*HCOOH → *COOH + *H over Ru(10-15)
functional: harmonic transition-state theory on RPBE//rev-vdW-DF2
remark: the saddle is mainly another motion than the bond's breaking
log10 of the forward rate constant in s⁻¹ (200 °C): 12.0
log10 of the forward rate constant in s⁻¹ (300 °C): 12.2
log10 of the forward rate constant in s⁻¹ (400 °C): 12.4
log10 of the backward rate constant in s⁻¹ (300 °C, per site at unit coverages): 5.1
log10 of the reaction probability per collision from the gas (300 °C): -0.8

the reaction CH3C(O)CC(CH3)O* → CH3CCC(CH3)O* + O* on Mo(110)
functional: harmonic transition-state theory on rev-vdW-DF2
remark: this method missed its lab check on barriers
log10 of the forward rate constant in s⁻¹ (200 °C): 9.8
log10 of the forward rate constant in s⁻¹ (300 °C): 10.3
log10 of the forward rate constant in s⁻¹ (400 °C): 10.7
log10 of the backward rate constant in s⁻¹ (300 °C, per site at unit coverages): -4.9

CHC(O)CCO* → CHC(C)O* + CO* on Ir(211)
functional: harmonic transition-state theory on rev-vdW-DF2
remark: this method missed its lab check on barriers
log10 of the forward rate constant in s⁻¹ (200 °C): 8.3
log10 of the forward rate constant in s⁻¹ (300 °C): 9.2
log10 of the forward rate constant in s⁻¹ (400 °C): 9.9
log10 of the backward rate constant in s⁻¹ (300 °C, per site at unit coverages): -6.8